{"compound": "cyclo[CH2CH2CH2CH2CH]_ads → cyclo[CH2CH2CH2CHCH]_ads + H_ads at the rhodium (100) surface", "method": "harmonic transition-state theory on r²SCAN+rVV10//rev-vdW-DF2", "remark": "the same calculation in rev-vdW-DF2 missed its lab check on barriers", "log₁₀ of the forward rate constant kf (s⁻¹) at 200 °C": 11.7, "log₁₀ of the forward rate constant kf (s⁻¹) at 300 °C": 11.8, "log₁₀ of the forward rate constant kf (s⁻¹) at 400 °C": 11.9, "300 °C reverse rate constant per site at unit coverages, log10(k/s⁻¹)": 5.3}